Simulation summary

| Crystal | Symmetry | Case | Method | Remark | Result |
|---|---|---|---|---|---|
| monoclinic ordered SrSn$_{2}$Te$_{2.5}$S$_{0.5}$ | C2/m | - | MACE-MPA-0 (machine-learned potential) | - | lowest q = 0 optical phonon frequency ν$_{opt}$ (minus sign if imaginary) -63.53 cm-1 |
| BaSrSe2O6 | R-3 | - | SevenNet-0+D3(BJ) (machine-learned potential) | without LO-TO splitting | maximum zone-center phonon frequency (no LO-TO splitting) 782 cm-1 |
| tetragonal TiVCo$_{2}$P$_{2}$ | P$\bar{4}$m2 | - | DFT-PBEsol | - | c$_{13}$ 147.4 GPa; c$_{33}$ 317.5 GPa; c$_{44}$ 103.8 GPa; highest spin moment of any atom 0.729 Bohr magnetons; Poisson's ratio (Voigt–Reuss–Hill average) 0.295; aggregate compressional wave velocity V$_{P}$ 7.434 km/s |
| tetragonal NaAg$_{4}$Cl$_{5}$ | I4/mmm | - | r2SCAN+D4 | - | lowest q = 0 optical phonon frequency ν$_{opt}$ (minus sign if imaginary) 22.81 cm-1; ⟨ε$_{∞}$⟩ 4.087; n$_{∞}$ (orientational average) 2.022; refractive index difference n$_{e}$ − n$_{o}$ -0.029 |
| tetragonal Au$_{2}$InSi$_{3}$ | P$\bar{4}$m2 | - | DFT-PBEsol | - | E$_{form}$ 0.1 eV atom⁻¹ |
| trigonal Hg$_{2}$Zn$_{4}$S$_{3}$Se$_{3}$ | P3m1 | +2% [0001] uniaxial strain | DFT-PBEsol | - | cell volume per atom 23 A^3/atom |
| Y3InN | Pm-3m | - | AM05 | - | Poisson's ratio (Voigt–Reuss–Hill average) 0.198; aggregate compressional wave velocity V$_{P}$ 5.509 km/s; transverse sound velocity v$_{t}$ of the polycrystalline aggregate 3.379 km/s; θ$_{D}$ from the mean sound velocity 397.8 K |
| hexagonal Ca$_{3}$BBiO$_{3}$ | P6$_{3}$/mmc | - | DFT-PBEsol | - | orientationally averaged effective hole mass (harmonic average) 0.464 mₑ; isotropic shear modulus μ (Hill approximation) 41.57 GPa; Young's modulus (Voigt–Reuss–Hill average) 102.1 GPa; c$_{11}$ 140.2 GPa; c$_{12}$ 43.24 GPa |
| ZrPtCoAl | F-43m | - | PBEsol+DMFT | not the ground state | largest long-lived d-shell local moment in the paramagnetic state 1.405 Bohr magnetons; max. d-shell μ$_{inst}$ 1.733 Bohr magnetons |
| cubic BeO$_{2}$ | Pa$\bar{3}$ | - | r2SCAN+D3(BJ) | - | cell volume per atom 6 A^3/atom |
| SnGe2C | R3m | - | DFT-PBEsol | - | c$_{33}$ 203.4 GPa; c$_{44}$ 47.21 GPa; Poisson's ratio (Voigt–Reuss–Hill average) 0.238; Vickers hardness predicted by an empirical model 8.500 GPa; aggregate compressional wave velocity V$_{P}$ 5.245 km/s; transverse sound velocity v$_{t}$ of the polycrystalline aggregate 3.075 km/s |
| tetragonal Ta$_{3}$S$_{2}$ | I4/mmm | - | DFT-r2SCAN | - | density of states N(E) averaged over approximately E$_{F}$ ± 0.4 eV 0.503 states/eV per atom |